Within HSE06+SOC, ordered Hg₀.₂₅Zn₀.₇₅O (#31) is found to have an intrinsic electrical conductivity divided by the relaxation time at 600 K of 4.2e-05 ×10¹⁸ per Ω m s.
AgAl₅Te₈ (#111) was studied in r2SCAN+SOC (remark: The undoped crystal's own electrons and holes change the coefficient by 10 μV/K or more up to 10¹⁸ per cm³ at 900 K, and the second set's often at heavier doping and lower temperature too. Those values hang on the gap, and on giving electrons and holes the same relaxation time. r2SCAN usually makes a gap too narrow. HSE06 gives these bands a gap of 1.63 eV), where its intrinsic electrical conductivity divided by the relaxation time at 600 K equals 4.8e-05 ×10¹⁸ per Ω m s.
vacancy-ordered double perovskite Cs₂PtI₆ was studied in HSE06+SOC, where its intrinsic electrical conductivity divided by the relaxation time at 600 K equals 0.00049 ×10¹⁸ per Ω m s and its intrinsic electrical conductivity divided by the relaxation time at 900 K equals 0.026 ×10¹⁸ per Ω m s.
In2Se5 (Cc) was studied in HSE06+SOC, where its intrinsic electrical conductivity divided by the relaxation time at 900 K equals 5.8e-05 ×10¹⁸ per Ω m s.
Ca₃P₂ (#12) was studied in r2SCAN+SOC, where its intrinsic conductivity per unit relaxation time (σ/τ) along the best-conducting principal axis at T = 900 K equals 6e-05 ×10¹⁸ per Ω m s, its intrinsic conductivity per relaxation time σ/τ at 900 K along the second most conductive axis equals 5.2e-05 ×10¹⁸ per Ω m s and its lowest principal conductivity over scattering time at 900 K without doping equals 2.4e-05 ×10¹⁸ per Ω m s.
Sr₂Mg₂As₃ (#12) was studied in r2SCAN+SOC (remark: The undoped crystal's own electrons and holes change the coefficient by 10 μV/K or more up to 10¹⁸ per cm³ at 600 K and up to 10¹⁹ at 900 K, and the second set's often at heavier doping and lower temperature too. Those values hang on the gap, and on giving electrons and holes the same relaxation time. r2SCAN usually makes a gap too narrow. HSE06 gives these bands a gap of 1.00 eV), where its lowest principal conductivity over scattering time at 300 K without doping equals 8.7e-07 ×10¹⁸ per Ω m s.
NbO₂I (#62) was studied in r2SCAN+SOC (remark: The undoped crystal's own electrons and holes change the coefficient by 10 μV/K or more up to 10¹⁸ per cm³ at 900 K, and the second set's often at heavier doping and lower temperature too. Those values hang on the gap, and on giving electrons and holes the same relaxation time. r2SCAN usually makes a gap too narrow. HSE06 gives these bands a gap of 1.67 eV), where its a-axis electrical conductivity per relaxation time σ/τ of the undoped material at 900 K equals 0.0014 ×10¹⁸ per Ω m s, its intrinsic c-axis conductivity per unit relaxation time (σc/τ) at T = 600 K equals 0.00035 ×10¹⁸ per Ω m s and its intrinsic c-axis conductivity per unit relaxation time (σc/τ) at T = 900 K equals 0.026 ×10¹⁸ per Ω m s.
rock salt LuN was studied in HSE06+SOC, where its intrinsic electrical conductivity divided by the relaxation time at 600 K equals 0.0035 ×10¹⁸ per Ω m s and its intrinsic electrical conductivity divided by the relaxation time at 900 K equals 0.084 ×10¹⁸ per Ω m s.
Ba₂InGaS₅ (#36) was studied in r2SCAN+SOC, where its a-axis electrical conductivity per relaxation time σ/τ of the undoped material at 900 K equals 7.9e-05 ×10¹⁸ per Ω m s, its σbb/τ at zero doping and T = 900 K equals 3.2e-06 ×10¹⁸ per Ω m s and its intrinsic c-axis conductivity per unit relaxation time (σc/τ) at T = 900 K equals 1.3e-05 ×10¹⁸ per Ω m s.
Within HSE06+SOC, K₄ZnP₂ (#166) is found to have an a-axis electrical conductivity per relaxation time σ/τ of the undoped material at 900 K of 0.00046 ×10¹⁸ per Ω m s and an intrinsic c-axis conductivity per unit relaxation time (σc/τ) at T = 900 K of 0.00048 ×10¹⁸ per Ω m s.
Within r2SCAN+SOC, HgGa₂Se₂ (#166) is found to have an a-axis electrical conductivity per relaxation time σ/τ of the undoped material at 600 K of 6.9e-06 ×10¹⁸ per Ω m s and an intrinsic c-axis conductivity per unit relaxation time (σc/τ) at T = 600 K of 1.8e-05 ×10¹⁸ per Ω m s.
SrYCuTe2S (Cmcm) was studied in r2SCAN+SOC (remark: The undoped crystal's own electrons and holes change the coefficient by 10 μV/K or more up to 10¹⁸ per cm³ at 900 K, and the second set's often at heavier doping and lower temperature too. Those values hang on the gap, and on giving electrons and holes the same relaxation time. r2SCAN usually makes a gap too narrow. HSE06 gives these bands a gap of 1.04 eV), where its a-axis electrical conductivity per relaxation time σ/τ of the undoped material at 300 K equals 2.4e-06 ×10¹⁸ per Ω m s, its σbb/τ at zero doping and T = 300 K equals 1.2e-06 ×10¹⁸ per Ω m s and its intrinsic c-axis conductivity per unit relaxation time (σc/τ) at T = 300 K equals 7.1e-07 ×10¹⁸ per Ω m s.
Within HSE06+SOC, hexagonal Ge₂Sb₂Te₅ (#164) is found to have an intrinsic electrical conductivity divided by the relaxation time at 900 K of 1.3 ×10¹⁸ per Ω m s.
MgPdTeO₆ (#163) was studied in r2SCAN+SOC, where its a-axis electrical conductivity per relaxation time σ/τ of the undoped material at 900 K equals 5.4e-05 ×10¹⁸ per Ω m s and its intrinsic c-axis conductivity per unit relaxation time (σc/τ) at T = 900 K equals 6.3e-05 ×10¹⁸ per Ω m s.
TiGeO₃ (#87) was studied in r2SCAN+U+SOC, where its intrinsic electrical conductivity divided by the relaxation time at 900 K equals 2e-05 ×10¹⁸ per Ω m s.
Within r2SCAN+SOC, As2TeSe2 (C2/m) (remark: The undoped crystal's own electrons and holes change the coefficient by 10 μV/K or more up to 10¹⁸ per cm³ at 600 K and up to 10¹⁹ at 900 K, and the second set's often at heavier doping and lower temperature too. Those values, of which some even have their sign reversed, hang on the gap, and on giving electrons and holes the same relaxation time. r2SCAN usually makes a gap too narrow. HSE06 gives these bands a gap of 0.91 eV) is found to have an intrinsic electrical conductivity divided by the relaxation time at 300 K of 7.1e-06 ×10¹⁸ per Ω m s.